Calculated properties

ScInAl2N4 (R-3m), at 7.5 GPa / GGA-PBEsol / volume: 9.8 Å³ per atom